| Crystal | Space group | Case | Theory | Remark | Result |
|---|---|---|---|---|---|
| Co₂Ni₃PtCu₈ | C2 | - | PBEsol | - | enthalpy of formation 0.1 eV per atom |
| Y3Ni2Si2 | Immm | (010) surface, 8.1 Å film | r2SCAN | - | ⟨dNN⟩ 2.510 Å; z_max − z_min of the slab's atomic positions 6.318 Å; shortest interatomic distance 2.235 Å |
| SrMg₆La₅ | - | thin film exposing the (001) face, slab thickness ca. 8 Å, Miller indices {110} in the underlying cubic lattice, Nd substitution at the outermost La positions | r2SCAN | doubtful | density of states within about 0.2 eV of the Fermi energy 1.568 states/eV per atom |
| Sr₅Bi₂O₂ | P4/mmm | - | PBEsol | - | second-order elastic constant C33 85.85 GPa; second-order elastic constant C44 25.88 GPa; Hill-averaged Poisson ratio 0.262; speed of sound (longitudinal, polycrystalline) 3.729 km s⁻¹; polycrystalline shear wave velocity 2.116 km s⁻¹; θD^el 230.1 K |
| Rb3LaCl6 | R-3 | neutral La-on-Rb antisite (site 2 of 2), 30-atom cell, from the pure elements | PBEsol | - | energy of formation 1.8 eV |
| Au₅Ag | Amm2 | - | MS-PBEl | doubtful | density of states within about 0.4 eV of the Fermi energy 0.310 states/eV per atom |
| ZrSnPtS₆ | Cm | two-dimensional crystal, 2L | r2SCAN+rVV10 | - | electron effective mass m* 1.19 m0 |
| Ca₂LaAl₉ | R-3m | strontium dopant on a calcium site (SrCa), substitution level 1/8 | r2SCAN | - | density of states within about 0.4 eV of the Fermi energy 0.414 states/eV per atom |
| HPb₂PF₁₀ | P-1 | oxygen dopant on a fluorine site (OF) (site 3 of 5), 5% O substitution | GW (G0W0 from r2SCAN) | - | calculated highest occupied to lowest unoccupied eigenvalue gap 4.476 eV |
| B2 YIn | - | zirconium dopant on an yttrium site (ZrY), substitution level 1/16 | r2SCAN | - | density of states within about 0.4 eV of the Fermi energy 0.579 states/eV per atom |
| VTe₄ | Cccm | neutral tellurium vacancy (Vac_Te), 30-atom supercell | r2SCAN | doubtful: the moment doesn't fit the electron count, so bands are partly filled on this k-mesh | cell spin magnetic moment 6.841 μB; largest on-site spin moment 1.656 μB |
| Mg₂Cd₂Se₃Te | C2 | chlorine dopant on a selenium site (ClSe) (site 2 of 2), substitution level 1/12 | r2SCAN | - | cell parameter a 13.74 Å; b-axis length 6.174 Å; lattice parameter c 6.208 Å; avg. dopant–NN distance (4 neighbors) 2.769 Å; change in cell volume per atom 1.195 % |